Calculated properties

Calculations on a Ga atom (neighbours O at 1.80, 1.81, 1.84 and 1.88 Å; nearest metal In at 2.99 Å; 2.21 Å from the defect) at an O vacancy (charge +2; the missing O was bonded to 3 In and 1 Ga; nearest metals In at 2.0 Å, Ga at 2.2 Å, In at 2.4 Å, In at 2.8 Å and Zn at 3.5 Å) in low-density a-InGaZnO₄ model with ρ = 4.75 g·cm⁻³ with HSE06 ΔSCF on r²SCAN geometries (remark: not checked against measurements; a learned potential made the glass; without the cell's charged background, about 0.2 eV higher per unit of positive charge) yield a Ga 2p core-level shift (CLS) from the mean Ga binding energy in the pristine film of -0.55 eV.